Calculated properties

We ran r²SCAN+rVV10 on the (100) face of CsSrAsTe3 in P21/c and found that its adsorption energy (Ead) of an intact H2 molecule with the exchange-correlation functional employed is -0.08 eV.